{"compound": "Na3ScCl6", "space_group": "R-3", "system": "temperature: 300", "method": "DFT (r2SCAN)", "4ph scattering rate Γ_4ph normalised by the total rate for heat-carrying modes at 300 K (BTE with r2SCAN force constants) [%]": 14, "phonon mean-free-path at a normalised accumulated thermal conductivity of 0.5 at 300 K (Peierls–Boltzmann equation, r²SCAN) [nm]": 17.6}
{"compound": "CsNaLi3Cl5", "space_group": "Pmc21", "method": "DFT (r2SCAN)", "ΔE_f [eV atom⁻¹]": -2.1}
{"compound": "BaAg2GeS4", "space_group": "I222", "method": "r²SCAN+rVV10", "ΔE_f [eV atom⁻¹]": -0.9}
{"compound": "AgCuS", "space_group": "Cmme", "method": "DFT (r2SCAN)", "largest principal effective mass of holes [m0]": 0.964, "VB1–VB2 splitting at the VBM [eV]": 0.02, "average effective mass of the heavier carrier [m0]": 0.63}